Q: What does r2SCAN+U give for a random substitutional alloy of MgxMn1−xV2O4 (x = 0.5) in I41/a?
A: The mean sizes of spin moments in atomic spheres (Mn) is 4.01 μB and the mean sizes of spin moments in atomic spheres (V) is 1.51 μB.

Task: estimate the r2SCAN result for a random substitutional alloy of Cr2Ga0.75Ge0.25C in P63/mmc.
Answer: mean sizes of spin moments in atomic spheres (Cr) 1.83 μB, mean sizes of spin moments in atomic spheres (Ga) 0.09 μB and mean sizes of spin moments in atomic spheres (Ge) 0.12 μB

Task: estimate the r2SCAN result for a random substitutional alloy of Gd2Si0.875Ge0.125O5 in P21/c.
Answer: mean sizes of spin moments in atomic spheres (Gd) 6.86 μB

Task: estimate the r2SCAN result for a random substitutional alloy of CuWxMo1−xO4 (x = 0.25) in P-1.
Answer: mean sizes of spin moments in atomic spheres (Cu) 0.66 μB